Computed values

- diffusion of the N vacancy along the Σ17 (410)[001] symmetric tilt grain boundary in rock-salt TiN: DFT-PBEsol (remark: not checked against measurements) segregation energy of the defect from the TiN lattice interior (negative = trapped at the boundary) 0.13 eV